First-principles data

ScZr5In2 in #55
functional: DFT-r2SCAN
reflectance (450 nm): 51 %
reflectance (550 nm): 57 %
reflectance (633 nm): 61 %
reflectance (650 nm): 61 %

RhIrCuGa in #216
functional: DFT-r2SCAN
reflectance (450 nm): 49 %
reflectance (550 nm): 52 %
reflectance (633 nm): 53 %
reflectance (650 nm): 53 %